DFT results

With r2SCAN, we obtain for Na2C2O4N8·3H2O (C2) a frequency of the strongest IR mode of 1302 cm⁻¹, a maximum IR mode intensity of 5307 km/mol, a total integrated IR intensity of 20106 km/mol and a frequency of the highest polar LO mode of 3712 cm⁻¹.